{"formula": "HfZr2SiC4", "sg": "P3m1, no. 156", "xc": "HSE", "formation enthalpy [eV atom⁻¹]": -0.18}